Calculated properties

Formula, Case, Theory, Remark, Thermochemical threshold at 0 K [eV]
reaction SiHF₂(g) + e⁻ → SiF₂⁺(g) + H(g) + 2e⁻, -, PBE0-D3(BJ)//ωB97X-D3(BJ), not checked against measurements, 12.44
the gas-phase dissociative electron attachment e⁻ + RhBr2 → RhBr⁻ + Br, -, CCSD(T)//ωB97X-D3(BJ), not checked against measurements; spin-contaminated, 0.93
the gas-phase dissociative ionization e⁻ + HfCl4(NCMe) → HfCl4 + MeCN⁺ + 2 e⁻, NCMe: acetonitrile, ωB97M-V//ωB97X-D3(BJ), not checked against measurements, 12.60
gas-phase ion-pair formation e⁻ + Zn(CH2tBu)Cl → ZnCl⁻ + CH2tBu⁺ (rearranged) + e⁻, -, ωB97M-V//ωB97X-D3(BJ), not checked against measurements, 7.33
gas-phase dissociative electron attachment e⁻ + SiF2(OtBu) → SiF(OtBu)⁻ + F, -, r²SCAN-D4//ωB97X-D3(BJ), not checked against measurements, 4.67
gas-phase dissociative electron attachment e⁻ + ZrCl(OEt) → Zr(OEt)⁻ + Cl, -, ωB97M-V//ωB97X-D3(BJ), not checked against measurements; a ground state's spin is unsure, 4.75
the gas-phase dissociative ionization e⁻ + SiCl2I → SiClI + Cl⁺ + 2 e⁻, -, B2GP-PLYP-D3(BJ)//ωB97X-D3(BJ), not checked against measurements, 15.79
gas-phase dissociative ionization e⁻ + InMe(OMe)2 → In(OMe)2⁺ + CH3 + 2 e⁻, -, r²SCAN-D4//ωB97X-D3(BJ), not checked against measurements, 9.76
gas-phase ion-pair formation e⁻ + Si(NH2)(NMe2)3 → Si(NH2)(NMe2)2⁺ + NMe2⁻ + e⁻, -, r²SCAN-D4//ωB97X-D3(BJ), not checked against measurements, 8.56
electron-attachment-induced cleavage of vapor-phase BCl₂Br into neutral BClBr and the atomic chlorine anion, -, CCSD(T)//ωB97X-D3(BJ), not checked against measurements, 1.49
reaction AlH₂(OH₂)(g) + e⁻ → AlH₂(g) + H₂O⁺(g) + 2e⁻, -, PBE0-D3(BJ)//ωB97X-D3(BJ), not checked against measurements, 13.03
gas-phase dissociative ionization e⁻ + Sn(allyl)2 → Sn(allyl) + allyl⁺ + 2 e⁻, -, PBE0-D3(BJ)//ωB97X-D3(BJ), not checked against measurements, 9.90
the gas-phase ion-pair formation e⁻ + InMe2(CH2SiMe3) → InMe2⁺ + CH2SiMe3⁻ + e⁻, -, B2GP-PLYP-D3(BJ)//ωB97X-D3(BJ), not checked against measurements, 7.78
the gas-phase dissociative ionization e⁻ + MnBr(CO)3 → MnBr(CO)2 + CO⁺ + 2 e⁻, -, PBE0-D3(BJ)//ωB97X-D3(BJ), not checked against measurements, 14.73
dissociative electron attachment to gas-phase CH₂ClI yielding CH₂I⁻ + Cl, -, r²SCAN-D4//ωB97X-D3(BJ), not checked against measurements, 2.26
gas-phase dissociative electron attachment e⁻ + Sn(OH)(dmap) → Sn(OH)⁻ + dmap, dmap: 1-dimethylamino-2-propoxo, PBE0-D3(BJ)//ωB97X-D3(BJ), not checked against measurements, 3.04
gas-phase dissociative electron attachment e⁻ + SnMe(NMe2) → Sn(NMe2) + CH3⁻, -, B2GP-PLYP-D3(BJ)//ωB97X-D3(BJ), not checked against measurements, 2.44
gas-phase electron-impact dissociative ionization GaCl₂(NH₃) + e⁻ → Cl⁺ + GaCl(NH₃) + 2e⁻, -, CCSD(T)//ωB97X-D3(BJ), not checked against measurements, 15.44
the gas-phase dissociative ionization e⁻ + Te(iPr)F → Te(iPr) + F⁺ + 2 e⁻, -, ωB97M-V//ωB97X-D3(BJ), not checked against measurements; a structure keeps a stray imaginary mode, 21.00
formation of the CrOF⁺/O⁻ ion pair in electron collisions with free CrO₂F molecules, -, r²SCAN-D4//ωB97X-D3(BJ), not checked against measurements, 13.02
gas-phase ion-pair formation e⁻ + Te(OMe)2 → Te(OMe)⁻ + OCH3⁺ (rearranged) + e⁻, -, r²SCAN-D4//ωB97X-D3(BJ), not checked against measurements, 7.80
gas-phase ion-pair formation e⁻ + Mo(allyl)(CO)2 → Mo(CO)2⁺ + allyl⁻ + e⁻, -, B2GP-PLYP-D3(BJ)//ωB97X-D3(BJ), not checked against measurements; a ground state's spin is unsure, 9.78
gas-phase dissociative attachment (e + CF₃CH₂CHF₂ → CF₃⁻ + CHF₂CH₂), "parent molecule: 1,1,1,3,3-pentafluoropropane", B2GP-PLYP-D3(BJ)//ωB97X-D3(BJ), not checked against measurements, 2.48
reaction GeFBr₃(g) + e⁻ → GeBr₃⁺(g) + F(g) + 2e⁻, -, CCSD(T)//ωB97X-D3(BJ), not checked against measurements, 13.12
the gas-phase dissociative ionization e⁻ + AuCl(C2H4) → Au(C2H4) + Cl⁺ + 2 e⁻, -, CCSD(T)//ωB97X-D3(BJ), not checked against measurements, 17.34
dissociative ionization of gaseous CrBr by electron impact to form Cr⁺ + Br + 2 e⁻, -, PBE0-D3(BJ)//ωB97X-D3(BJ), "not checked against measurements; includes a large, rough spin-orbit shift", 10.28
the gas-phase dissociative ionization e⁻ + BBr3(thf) → BBr3 + THF⁺ + 2 e⁻, thf: tetrahydrofuran, B2GP-PLYP-D3(BJ)//ωB97X-D3(BJ), not checked against measurements, 10.17
electron-attachment-induced cleavage of vapor-phase GaFI₂ into neutral GaFI and the atomic iodine anion, -, ωB97M-V//ωB97X-D3(BJ), not checked against measurements, -0.20
ion-pair production in the gas phase (e + Ru(C₂H₄)(CO)₃ → C₂H₄⁺ + Ru(CO)₃⁻ + e), -, PBE0-D3(BJ)//ωB97X-D3(BJ), not checked against measurements, 9.96
dissociative electron attachment to gas-phase SiH₂ClBr yielding SiHClBr⁻ + H, -, PBE0-D3(BJ)//ωB97X-D3(BJ), not checked against measurements, 1.29
the gas-phase dissociative ionization e⁻ + NbOCl2 → NbCl2 + O⁺ + 2 e⁻, -, CCSD(T)//ωB97X-D3(BJ), not checked against measurements; a large triples correction, 20.96
Cl⁻ loss from gaseous ZnCl₂(thf) upon electron attachment to leave ZnCl(thf), thf: tetrahydrofuran, ωB97M-V//ωB97X-D3(BJ), not checked against measurements, 1.08